Simulation summary

the elementary step RuCl₂(CO)₂* → RuCl₂(CO)* + CO* on Ru(0001) at an O precoverage of 9.8 nm⁻² (slab cell with a surface area of 1.02 nm²) was studied in harmonic transition-state theory on optB88-vdW//rev-vdW-DF2 (remark: the same calculation in rev-vdW-DF2 missed its lab check on clean surfaces' barriers; the barrier may be too high, as the path starts above the reactants' lowest state), where its log10 k_fwd (s⁻¹) at 200 °C equals 2.4, its log10 k_fwd (s⁻¹) at 300 °C equals 4.2 and its log10 k_fwd (s⁻¹) at 400 °C equals 5.5. An Al atom (bonded to 6 O at 1.88 to 2.20 Å; 0.6 Å into the amorphous Al2O3 from the interface) in a stack of bilayer of a-Al2O3 on top of a-InGaZnO4 was studied in HSE06 hybrid DFT (remark: one small model of the interface), where its ground-state IAO charge of Al equals 1.23 e. Within transition-state theory on HSE06-D3(BJ)//r²SCAN+rVV10, the reaction N-H* + HfCl4 → N-HfCl3* + HCl (first ligand exchange) on Si(100) (2×1) dimer surface, one NH2 and one H per dimer, NH2 on the same-side atom of successive dimers (1.18 nm² slab cell) (remark: r2SCAN+rVV10 missed its lab check on barriers; a higher saddle may lie on the way; the products lie above the transition state) is found to have a log k (base 10, s⁻¹) referenced to the adsorbed state, T = 100 °C of -1.5, a log k (base 10, s⁻¹) referenced to the adsorbed state, T = 200 °C of 1.6, a log k (base 10, s⁻¹) referenced to the adsorbed state, T = 300 °C of 3.5 and a log k (base 10, s⁻¹) referenced to the adsorbed state, T = 400 °C of 4.9. The W_Si defect in 4H-SiC [P63mc] (4H polytype, charge +1, spin 1/2, on the quasi-cubic site of Si, about Cs symmetry, nucleus: Si with 4 C at 1.87 to 1.91 Å, 3.06 Å from the atom with the most spin, mean of 2 alike) was studied in r²SCAN on HSE06 geometries (remark: the isotropic part lacks core polarization), where its isotropic ²⁹Si hyperfine parameter A_iso equals -18.6 MHz and its axial component b of the ²⁹Si hyperfine tensor (A∥ = a + 2b) equals -0.84 MHz.